Simulation summary

Compound; Space group; Case; Method; Remark; Energy of substitution [eV]
SrLaCu2As2; P-3m1; Ta substituting for Sr, 1 in 4; PBEsol; -; 4.31
WSn3S5Se3; Cm; Bi substituting for S (site 1 of 3), 1 in 10; PBEsol; -; 0.66
chalcopyrite silver aluminum telluride; -; Ni_Ag, 1 in 8; r2SCAN; -; 0.76
InSbTe2; R3m; As substituting for Te (site 1 of 2), 1 in 14; r2SCAN; doubtful; 0.45
Hf2PtNiSi2; R3m; Ag_Pt, 1 in 4; LDA; doubtful: it includes the strain energy of another functional's geometry; 3.07
paraelectric antimony sulfoiodide; Pnma; Hg_Sb, 1 in 8; MACE-MPA-0 (machine-learned potential); doubtful: it includes the strain energy of another functional's geometry; 1.16
LaCu3Ge2; P63/mmc; Ga_Ge, 1 in 12; PBEsol; -; 0.14
Cd5HgSe6; R3; P_Se (site 3 of 4), 1 in 12; MACE-MPA-0+D3(BJ) (machine-learned potential); -; 1.36
Sb4STe5; Pm; Br substituting for Te (site 2 of 5), 1 in 20; HSE06+D3(BJ); doubtful: it includes the strain energy of another functional's geometry; -0.29
Sn5Ge7; P3; B substituting for Ge (next to 4 Sn), 1 in 21; SevenNet-l3i5 (machine-learned potential); -; 1.05
CuAl7; Cm; Pb_Al (next to 8 Al and 4 Cu), 1 in 42; HSE06; -; 1.37
Ag3PSe4; Pmn21; Be substituting for P, 1 in 4; HSE06; doubtful: it includes the strain energy of another functional's geometry; 1.28
ScTi2Fe3; P4/mmm; Ta_Ti, 1 in 8; r2SCAN+rVV10; -; -0.15
NbIr3; Pm-3m; Zn_Nb, 1 in 8; BLYP; doubtful: it includes the strain energy of another functional's geometry; 1.87
wolframite indium niobate; -; Li_In, 1 in 8; MS1; doubtful: it includes the strain energy of another functional's geometry; 3.07
Bi3InS6; Cm; P_S (site 3 of 6), 1 in 18; rVV10; -; 1.91